According to N12, the Nᵢ⁰ defect in LaScC (Pmmn) (pure-element reservoirs, 36-atom supercell) (remark: doubtful: it includes the strain energy of another functional's geometry) has a defect formation energy of -2.01 eV.